{"compound": "[TeOF(OH)₄]⁻(aq)", "system": "octahedral, singlet", "method": "B3LYP-D4/C-PCM with no outer waters", "length of the Te–F bond [angstrom]": 2.004, "bond distance between tellurium and the oxo oxygen [angstrom]": 1.855, "shortest Te–O(hydroxide) distance [angstrom]": 1.975, "longest Te–OH bond length [angstrom]": 1.997}